TiN (100), bare, bis(ethylcyclopentadienyl)ruthenium adsorbed on a full inhibitor layer of acetone (bound by acetone → C3H5O* + ½ H2; 3.4 per nm²), 1.78 nm² cell
functional: r²SCAN+rVV10
shortest distance from the molecule's C to an inhibitor's H: 2.46 Å
height of the precursor's Ru above the undisturbed layer's top heavy atom: 3.0 Å
net Bader charge of the adsorbed molecule: 0.01 e